DFT results

- zirconium titanate (ZrTiO₄) in I4̄m2, #119, neutral O vacancy defect (next to 2 Ti and 1 Zr), in-plane strain: -1% biaxial, plane: (001), cell size: 30 atoms, μi = μi(pure element): DFT (PBE) (remark: doubtful: it includes the strain energy of another functional's geometry) formation energy 5.1 eV
- In3AsSb2 in P-3m1, neutral As-on-In antisite (next to 6 Sb), 24-atom cell, from the pure elements: DFT (PBEsol) formation energy 0.1 eV
- Ge1 Si1 in P1, #1, neutral Ge-on-Si antisite defect (site 1 of 5), 30-atom host supercell, Ge-rich regime: DFT-LDA (remark: doubtful: it includes the strain energy of another functional's geometry) formation energy 0.0 eV
- spinel ZnCo₂S₄, neutral Co vacancy defect, 28-atom supercell, elemental reference states: DFT (PBEsol) (remark: doubtful: it includes the strain energy of another functional's geometry) formation energy 3.4 eV
- SnTe2 in I41/amd, neutral Te vacancy, 24-atom cell, Te-rich: MACE-MPA-0 (machine-learned potential) formation energy 0.2 eV
- Al2 N1 P1 in R3m, #160, neutral native N interstitial, 28-atom supercell, elemental reference states: DFT (PBE) (remark: doubtful: it includes the strain energy of another functional's geometry) formation energy 1.2 eV
- N1 Ru1 Ta1 in P4/nmm, #129, neutral Ru vacancy defect, 24-atom supercell, elemental reference states: PET-OMat-S (machine-learned potential) formation energy 1.2 eV
- antimony selenide (Sb₂Se₃) in Pnma, #62, neutral Se-on-Sb antisite defect (5-fold site), 40-atom host supercell, Se-rich regime: PET-MAD-S 1.6+D3(BJ) (machine-learned potential) formation energy 0.9 eV